DFT results

At the r2SCAN+D3(BJ) level, 3R-NbS2 (space group R3m, #160) (pressurized to 4 GPa) shows a volume change of -6.805 %.

At the r2SCAN level, YLu5Ru4Ni2 (space group I4/mmm) (at 3 GPa) shows a volume change of -2.349 %.